DFT results

compound; system; method; remark; initial-state O 1s binding energy relative to the average for oxygen in the defect-free film [eV]; initial-state oxygen 1s core-electron binding energy minus that of the same atom without the defect [eV]
a-InGaZnO4 (low density, 5.24 g/cc); "O atom (bonded to 1 In, 1 Ga and 2 Zn; 2.96 Å from the defect) at interstitial H (charge -1; as a hydroxyl; nearest metals Zn at 2.5 Å, In at 2.7 Å, Zn at 2.7 Å, Ga at 3.0 Å and Zn at 3.2 Å)"; r2SCAN meta-GGA; "not checked against measurements; a learned potential made the glass; metals trap two of the electrons, and in HSE06 such forms are almost never as stable as charge +1; includes a lasting rearrangement of the glass; without the cell's charged background, about 0.2 eV higher per unit of positive charge; with the core hole its sign may differ"; 0.33; -0.17